DFT results

Q: What does r2SCAN with semicore states give for an In atom (bonded to 5 O at 2.01 to 2.26 Å) in amorphous indium-gallium oxide (1:2 In:Ga) (defect-free quenched configuration #4) (remark: such values missed their lab check, which had only other elements; a learned potential made the glass)?
A: The quadrupole coupling C_Q of ¹¹⁵In is -312 MHz.

Q: What does r²SCAN give for an In atom (with a share of the trapped electrons; neighbours O at 2.14, 2.16, 2.19, 2.22 and 2.29 Å; nearest metal In at 2.86 Å; 2.12 Å from the defect) at an O vacancy (charge 0; the missing O was bonded to 4 In; nearest metals In at 1.9 Å, In at 2.1 Å, In at 2.3 Å, In at 2.8 Å and In at 3.9 Å) in In₂O₃ in the amorphous phase (remark: such values missed their lab check, which had only other elements; a learned potential made the glass; the structure isn't a minimum in HSE06; it may ionize in a larger cell)?
A: The quadrupole coupling C_Q of ¹¹⁵In is -148 MHz and the field-gradient asymmetry η is 0.31.

Q: What does LAK on r2SCAN geometries give for an In atom (bonded to 6 O at 2.06 to 2.39 Å) in amorphous indium-gallium oxide (2:1 In:Ga) (defect-free quenched configuration #7) (remark: such values missed their lab check, which had only other elements; a learned potential made the glass; the sign means little, as η is near 1)?
A: The quadrupole coupling C_Q of ¹¹⁵In is 263 MHz.

Task: estimate the LAK on r2SCAN geometries result for an In atom (bonded to 5 O; 3.34 Å from the defect) at an O vacancy with one H 3.1 Å away (charge -1; as H on metal; the missing O was bonded to 4 In; the metals nearest to the vacant site are In at 1.7 Å, In at 1.9 Å, In at 2.2 Å, In at 3.1 Å and In at 3.7 Å) in amorphous 10:1:1 indium-gallium-zinc oxide (remark: such values missed their lab check, which had only other elements; a learned potential made the glass; it may ionize in a larger cell; metals trap two of the electrons, and in HSE06 such forms are almost never as stable as charge +1).
Answer: quadrupole coupling C_Q of ¹¹⁵In -210 MHz

Task: estimate the HSE06 on r2SCAN geometries result for an In atom (neighbours O at 2.08, 2.11, 2.13 and 2.18 Å; H at 1.84 Å; nearest metal Zn at 3.27 Å; 1.84 Å from the defect) at an O vacancy holding one H (charge -1; as H on metal; the missing O was bonded to 4 In; nearest metals In at 1.9 Å, In at 2.1 Å, In at 2.4 Å, In at 2.9 Å and Ga at 3.5 Å) in amorphous 3:2:1 indium-gallium-zinc oxide (remark: such values missed their lab check, which had only other elements; a learned potential made the glass; it may ionize in a larger cell; metals trap two of the electrons, and in HSE06 such forms are almost never as stable as charge +1).
Answer: quadrupole coupling C_Q of ¹¹⁵In -62 MHz and field-gradient asymmetry η 0.47

Q: What does LAK on r2SCAN geometries give for an In atom (bonded to 6 O; 3.69 Å from the defect) at an O vacancy holding one H (charge +1; as H on metal; the missing O was bonded to 3 In; nearest metals In at 2.1 Å, In at 2.2 Å, In at 2.9 Å, In at 3.7 Å and In at 3.7 Å) in amorphous 4:1:1 indium-gallium-zinc oxide (remark: such values missed their lab check, which had only other elements; a learned potential made the glass)?
A: The quadrupole coupling C_Q of ¹¹⁵In is 306 MHz.

Task: estimate the LAK on r2SCAN geometries result for an In atom (bonded to 5 O; 3.52 Å from the defect) at an O vacancy (charge +2; the missing O was bonded to 3 In and 1 Ga; nearest metals In at 2.4 Å, In at 2.4 Å, Ga at 2.5 Å, In at 2.6 Å and Ga at 3.1 Å) in amorphous In-Ga oxide (In:Ga = 1:1) (remark: such values missed their lab check, which had only other elements; a learned potential made the glass; includes a lasting rearrangement of the glass).
Answer: quadrupole coupling C_Q of ¹¹⁵In -197 MHz

Task: estimate the HSE06 on r2SCAN geometries result for an In atom (bonded to 5 O; 3.86 Å from the defect) at an O vacancy holding two H (charge 0; as two H on metals; the missing O was bonded to 2 In and 1 Ga; nearest metals In at 1.8 Å, Ga at 2.0 Å, In at 2.9 Å, Zn at 3.1 Å and In at 3.3 Å) in amorphous 3:1:1 indium-gallium-zinc oxide (remark: such values missed their lab check, which had only other elements; a learned potential made the glass; includes a lasting rearrangement of the glass).
Answer: quadrupole coupling C_Q of ¹¹⁵In 326 MHz